{"compound": "cyclo[CH(SiI2)CHCHCHCH] adsorbed on Ni/Si-terminated NiSi(010) (axes b < a < c)", "method": "rev-vdW-DF2", "remark": "this method missed its lab check; a bond is so stretched that an adsorbate may be little more than its pieces", "E_f (vs. HI(g), SiH4(g), CH4(g), H2(g)) [eV]": 1.22}
{"compound": "Si(100)-(2×1) with H-Si-Si-H surface dimers (one H per dimer atom)", "system": "reaction Mo(CO)6 → Mo(CO)5* + CO, 1.18 nm² cell, gas at 10 Pa", "method": "transition-state theory on ωB97M-V//r2SCAN+rVV10", "remark": "r2SCAN+rVV10 missed its lab check on sticking probabilities", "log10(r_net / s⁻¹) per site at 150 °C, competing reactions neglected": -10.4, "log10(r_net / s⁻¹) per site at 250 °C, competing reactions neglected": -8.3, "log10(r_net / s⁻¹) per site at 350 °C, competing reactions neglected": -6.8, "log10(r_net / s⁻¹) per site at 450 °C, competing reactions neglected": -5.7}
{"compound": "the reaction Rh(EtCp)(cod)(g) → Rh(s) + 39/4 C(s) + 21/4 CH4(g)", "system": "cod: 1,5-cyclooctadiene", "method": "r2SCAN+rVV10//rev-vdW-DF2", "remark": "this method missed its lab check, putting depositions too far uphill", "electronic energy of reaction [eV]": -5.55, "reaction free energy at 200 °C with each gas at 1 bar [eV]": -8.59, "reaction free energy at 300 °C with each gas at 1 bar [eV]": -9.15, "reaction free energy at 400 °C with each gas at 1 bar [eV]": -9.69}
{"compound": "Cu substitutional at the Mo site of freestanding single-layer 2H-MoTe2", "method": "r2SCAN+rVV10", "remark": "such values missed their lab check", "(+1/+2) CTL above the VBM [eV]": -0.48, "(+1/+2) CTL below the CBM [eV]": 1.66, "charge-state transition energy E(+2/+1) on the absolute vacuum scale [eV]": -5.56, "(0/+1) CTL above the VBM [eV]": 0.14, "donor ionization energy (0/+1) [eV]": 1.04, "charge-state transition energy E(+1/0) on the absolute vacuum scale [eV]": -4.94}
{"compound": "bare Mo(110) surface", "system": "gain peak (mostly the wag of CH2 bonded to C and S) in the infrared difference spectrum (after less before, reacting groups only, field normal to the surface, 20 cm-1 line width) of the step EtSH → SEt* + H* (EtSH dissociates at a bond to H), 1.1 nm² cell", "method": "r2SCAN+rVV10", "remark": "not checked against measurements; the product may have lower forms", "IR intensity increase ΔI per cell, as one line of the same peak height [km/mol]": 7.8}
{"compound": "transition state of the gas-phase reaction Hf(CH3)2Cp2 + Si(OH)(NH2)3 → Hf(OSi(NH2)3)(CH3)Cp2 + CH4", "system": "singlet path; second reactant: a molecular model of a silanol on nitride; surface modeled: silicon nitride", "method": "ωB97X-D3(BJ)", "Hf-C distance (breaking bond) [angstrom]": 2.55, "Mayer bond index of the breaking Hf···C bond": 0.68, "H-O distance (breaking bond) [angstrom]": 1.10, "Mayer bond index of the breaking H···O bond": 0.52, "length of the developing hafnium–oxygen bond [angstrom]": 2.25, "Hf–O Mayer bond order (forming bond)": 0.43}
{"compound": "monoclinic ordered Sc0.125Al0.875N", "space_group": "Cm", "system": "substitutional sodium impurity at the scandium site, alloy with an ordered atomic arrangement", "method": "DD-RSH-CAM", "(−2/−1) CTL above the VBM [eV]": 2.74, "(−2/−1) CTL below the CBM [eV]": 3.27}
{"compound": "interstitial C at the metastable form of the coincidence interface of Al-terminated θ-CuAl2(001) with Ta-terminated WC-type TaN(0001)", "system": "one solute atom per 1.08 nm², matched at 3:15 surface cells, rotated by 15°, TaN strained by 0.1% and -3.7%", "method": "RPBE", "remark": "not checked against measurements; an idealized interface, with no sites tried inside the TaN; the clean interface may be only metastable", "interstitial segregation energy from bulk CuAl2 at the lowest-energy segregation site (negative if exothermic) [eV]": -0.38}
{"compound": "NH2 adsorbed on amorphous Si2N2O with 1.7 NH2, 3.4 OH and 3.4 NH per nm²", "system": "coverage 0.85 per nm², intact", "method": "r2SCAN+rVV10", "remark": "not checked against measurements; one small patch, and a learned potential made the glass; the surface is metastable, as it has a lower form; a bond of the surface opens", "E_slab+ads − E_slab − E_ads,free [eV]": -1.48}
{"compound": "SiH2I⁺ + Cl + 2e⁻ channel in electron ionization of gaseous SiH2ClI", "method": "CCSD(T)//ωB97X-D3(BJ)", "remark": "not checked against measurements", "thermodynamic threshold (T = 0 K) [eV]": 12.17}
{"compound": "bare Ru(0001) surface", "system": "inhibitor layer of trimethylamine (bound by NMe3 → C3H8N* + ½ H2), 1.57 nm² cell", "method": "optB88-vdW//r2SCAN+rVV10", "remark": "r2SCAN+rVV10 missed its lab check on layers' densities and losses", "reaction energy per additional molecule on increasing the coverage from 0 to 0.6 nm⁻² [eV]": -1.06, "reaction energy per additional molecule on increasing the coverage from 0.6 to 1.3 nm⁻² [eV]": -0.91, "reaction energy per additional molecule on increasing the coverage from 1.3 to 1.9 nm⁻² [eV]": -0.84, "reaction energy per additional molecule on increasing the coverage from 1.9 to 2.5 nm⁻² [eV]": -0.67, "reaction energy per additional molecule on increasing the coverage from 2.5 to 3.2 nm⁻² [eV]": -0.14}
{"compound": "reaction 5 TaCl5(g) + 25/4 N2H4(g) → Ta5N6(s) + 13/4 N2(g) + 25 HCl(g)", "method": "optB88-vdW//rev-vdW-DF2", "remark": "this method missed its lab check, putting depositions too far uphill", "electronic energy of reaction [eV]": 5.18, "reaction free energy at 200 °C with each gas at 1 bar [eV]": -7.91, "reaction free energy at 300 °C with each gas at 1 bar [eV]": -10.02, "reaction free energy at 400 °C with each gas at 1 bar [eV]": -12.16}